Simulation summary

With HSE06, we obtain for sodium-doped ZrO₂, monoclinic P21/c polymorph, 6.25% cation-site substitution, 4.69% of O sites vacant as compensation (stress-free, Zr₃₀Na₂O₆₁ SQS supercell, one configuration) a ⟨ε^S⟩, static relative permittivity of 18.7, a lowest eigenvalue of the clamped static dielectric tensor of 16.3, an intermediate principal static dielectric constant (strain-clamped) of 19.5 and a largest principal static dielectric constant at fixed strain of 20.2.

Calculations on monoclinic (P21/c) ZrO2 with Sc on 3.12% of the cation sites and H on 1.56% of the anion sites (stress-free, one quasi-random Zr31ScO63H cell) with LDA yield a ⟨ε^S⟩, static relative permittivity of 19.2, a lowest eigenvalue of the clamped static dielectric tensor of 15.8, an intermediate principal static dielectric constant (strain-clamped) of 20.0 and a largest principal static dielectric constant at fixed strain of 21.7.

Calculations on aluminum-doped Hf₀.₇₅Zr₀.₂₅O₂, monoclinic P21/c polymorph, 6.25% cation-site substitution, 1.56% of O sites vacant as compensation (stress-free, Hf₂₃Zr₇Al₂O₆₃ SQS supercell, one configuration) with LDA yield a ⟨ε^S⟩, static relative permittivity of 17.6, a lowest eigenvalue of the clamped static dielectric tensor of 14.7, an intermediate principal static dielectric constant (strain-clamped) of 18.1 and a largest principal static dielectric constant at fixed strain of 19.8.

Calculations on cation-codoped polar orthorhombic HfO₂ containing La (6.25% of cation sites) and W (3.12% of cation sites) (stress-free, Hf₂₉La₂WO₆₄ SQS supercell, one configuration) with r2SCAN+rVV10 yield a ⟨ε^S⟩, static relative permittivity of 23.1, a clamped static relative permittivity along a (long axis) of 20.2, a κ along b (static, fixed strain) of 25.5 and an εc at fixed strain (static, polar axis) of 23.5.

With LDA, we obtain for layered perovskite Sr₅Ti₄O₁₃ (Ruddlesden-Popper) with 1 Al and 1 Nb in place of Ti for every 2 formula units (most stable ordering found, relaxed to zero stress, space group C2, a ≤ b in the undistorted Ruddlesden-Popper cell, single domain at 0 K, clamped lattice) (remark: the same calculation in r2SCAN+rVV10 missed its lab check) a Tr(ε_static)/3 of 89.6, an εs along a of 118, a static permittivity εb of 120 and a static permittivity εc of 31.0.

With r²SCAN, we obtain for monoclinic P21/c ZrO₂ doped with 6.25% Sn on the cation sites (polar-phase (001) in-plane lattice, ε∥ = 0%, this phase in its lowest-energy epitaxial orientation, single quasirandom Zr₃₀Sn₂O₆₄ supercell) (remark: not checked against measurements) a ⟨ε^S⟩, static relative permittivity of 20.1, an ε⊥ at constant strain (long axis ∥ film normal, twofold axis in the film plane) of 16.7, an average high-frequency dielectric constant ε∞ of 4.87, a lowest eigenvalue of the clamped static dielectric tensor of 16.4, an intermediate principal static dielectric constant (strain-clamped) of 21.8 and a largest principal static dielectric constant at fixed strain of 22.2.

Calculations on Mg-substituted rocksalt CaO (4 Mg_Ca per 16-f.u. cell) (single SQS supercell, relaxed to zero stress, Cm symmetry, pseudocubic lattice with a ≤ b ≤ c, monodomain at 0 K, strain clamped) with r2SCAN+rVV10 with PBEsol's Born charges and ε∞ (remark: this method missed its lab check) yield a Tr(ε_static)/3 of 17.5, an εs along a of 16.7, a static permittivity εb of 16.7 and a static permittivity εc of 19.1.

With GGA-PBEsol, we obtain for the Sr₄Hf₃O₁₀ member of the Ruddlesden-Popper homologous series ((001)-oriented film under -2% biaxial strain, space group P21/c, axes of the ideal Ruddlesden-Popper cell with a ≤ b, single domain, 0 K, constant strain) (remark: not checked against measurements; the Ruddlesden-Popper cell can't hold tilts that may lower it) a Tr(ε_static)/3 of 27.5, a through-thickness static relative permittivity of 19.8, an εs along a of 31.4, a static permittivity εb of 31.4 and a static permittivity εc of 19.8.

With GGA-PBEsol, we obtain for P21/c Hf₀.₅Zr₀.₅O₂ co-doped with 3.12% Ga on the cation sublattice and 1.56% F on the anion sublattice (stress-free, Zr₁₆Hf₁₅GaO₆₃F SQS supercell, one configuration) a ⟨ε^S⟩, static relative permittivity of 19.2, a lowest eigenvalue of the clamped static dielectric tensor of 15.8, an intermediate principal static dielectric constant (strain-clamped) of 20.1 and a largest principal static dielectric constant at fixed strain of 21.7.

Calculations on monoclinic (P21/c) Hf0.5Zr0.5O2 with Gd on 6.25% of the cation sites, Ti on 3.12% of the cation sites and compensating vacancies on 1.56% of the O sites (stress-free, one quasi-random Zr15Hf14Gd2TiO63 cell) with r²SCAN yield a ⟨ε^S⟩, static relative permittivity of 19.2, a lowest eigenvalue of the clamped static dielectric tensor of 16.4, an intermediate principal static dielectric constant (strain-clamped) of 19.8 and a largest principal static dielectric constant at fixed strain of 21.4.

With GGA-PBEsol, we obtain for TiO₂ in the anatase structure with 1 Ti vacancy accompanying 4 Ti-site Sb per 12 formula units (energetically most favorable arrangement found, stress-free cell (P1), referred to ideal anatase axes with a ≤ b, mechanically clamped single-domain response at 0 K) (remark: the same calculation in r2SCAN+rVV10 missed its lab check) a Tr(ε_static)/3 of 21.1, an εs along a of 25.7, a static permittivity εb of 21.3 and a static permittivity εc of 16.2.

Calculations on rock-salt MgO with 4 Sc for Mg and 2 Mg vacancies per 16 formula units (lowest-energy arrangement found, stress-free, space group C2/m, pseudocubic axes with a ≤ b ≤ c, single domain at 0 K, clamped strain) with LDA (remark: the same calculation in r2SCAN+rVV10 missed its lab check; r2SCAN+rVV10 misses the rise in permittivity seen in real (Be,Mg)O films) yield a Tr(ε_static)/3 of 13.0, an εs along a of 13.0, a static permittivity εb of 13.0 and a static permittivity εc of 13.0.

Calculations on the tetragonal (P42/nmc) phase of Hf₀.₇₅Zr₀.₂₅O₂ doped with Mg on 6.25% of cation sites, with 3.12% of the O sites vacant for charge compensation (stress-free, Hf₂₃Zr₇Mg₂O₆₂ SQS supercell, one configuration) with LDA (remark: the same calculation in r2SCAN+rVV10 missed its lab check; the tetragonal cell is distorted, and is tetragonal only on average) yield a ⟨ε^S⟩, static relative permittivity of 28.8, a lowest eigenvalue of the clamped static dielectric tensor of 20.8, an intermediate principal static dielectric constant (strain-clamped) of 29.6 and a largest principal static dielectric constant at fixed strain of 35.9.

With GGA-PBEsol, we obtain for Hf₀.₅Zr₀.₅O₂ with the monoclinic P21/c structure and dual cation substitution by Zn (3.12%) and W (3.12%) (stress-free, Hf₁₅Zr₁₅ZnWO₆₄ SQS supercell, one configuration) a ⟨ε^S⟩, static relative permittivity of 20.3, a lowest eigenvalue of the clamped static dielectric tensor of 16.7, an intermediate principal static dielectric constant (strain-clamped) of 21.2 and a largest principal static dielectric constant at fixed strain of 23.0.

Calculations on cation-codoped polar orthorhombic ZrO₂ containing Ba (6.25% of cation sites) and Nb (12.5% of cation sites) (stress-free, Zr₂₆Nb₄Ba₂O₆₄ SQS supercell, one configuration) with LDA yield a ⟨ε^S⟩, static relative permittivity of 27.5, a clamped static relative permittivity along a (long axis) of 24.4, a κ along b (static, fixed strain) of 30.2 and an εc at fixed strain (static, polar axis) of 27.8.

With HSE06, we obtain for tetragonal (P42/nmc) HfO2 with Al on 6.25% of the cation sites, Gd on 6.25% of the cation sites and compensating vacancies on 3.12% of the O sites (stress-free, one quasi-random Hf28Al2Gd2O62 cell) (remark: the same calculation in r2SCAN+rVV10 missed its lab check; the tetragonal cell is distorted, and is tetragonal only on average) a ⟨ε^S⟩, static relative permittivity of 25.4, a lowest eigenvalue of the clamped static dielectric tensor of 21.9, an intermediate principal static dielectric constant (strain-clamped) of 24.0 and a largest principal static dielectric constant at fixed strain of 30.1.